DFT results

- Ag3TeS3I (R3m): r2SCAN+rVV10 with independent particles and HSE06's gap, where absorption reaches 1 per μm (remark: by direct transitions alone, 0.23 eV above the indirect gap) photon energy at which the absorption coefficient reaches 1 μm⁻¹ 2.09 eV
- double perovskite Ba2MgUO6: an independent-particle absorption spectrum (r2SCAN, shifted to HSE06's gap) photon energy at which the absorption coefficient reaches 1 μm⁻¹ 4.01 eV, high-frequency dielectric constant ε∞ in the independent-particle approximation 3.96, constringence 33.8, variation of the optical absorption onset with polarisation 0.00 eV, computed absorption onset relative to the band gap 0.07 eV
- K2P3 (potassium phosphide) (Fmmm, no. 69): r2SCAN+rVV10 with independent particles and HSE06's gap, where absorption reaches 1 per μm photon energy at which the absorption coefficient reaches 1 μm⁻¹ 1.69 eV
- Cd2P2Se6 (R-3): r2SCAN+rVV10 with independent particles and HSE06's gap, where absorption reaches 1 per μm (remark: by direct transitions alone, 0.62 eV above the indirect gap) photon energy at which the absorption coefficient reaches 1 μm⁻¹ 2.76 eV
- TaBO4 (I41/amd): an independent-particle absorption spectrum (r2SCAN, shifted to HSE06's gap) (remark: by direct transitions alone, 0.18 eV above the indirect gap) photon energy at which the absorption coefficient reaches 1 μm⁻¹ 5.43 eV
- cubic Rb2SnI6: r2SCAN+rVV10 with independent particles and HSE06's gap, where absorption reaches 1 per μm photon energy at which the absorption coefficient reaches 1 μm⁻¹ 1.27 eV
- Cs2AgSbCl6 double perovskite, gap: HSE06, wavelength: 589, thickness: 500: r2SCAN+rVV10 with independent particles and HSE06's gap, where absorption reaches 1 per μm (remark: by direct transitions alone, 1.11 eV above the indirect gap) photon energy at which the absorption coefficient reaches 1 μm⁻¹ 3.26 eV
- K2PdSe2 (Immm): an independent-particle absorption spectrum (r2SCAN, shifted to HSE06's gap) (remark: by direct transitions alone, 0.87 eV above the indirect gap) photon energy at which the absorption coefficient reaches 1 μm⁻¹ 2.39 eV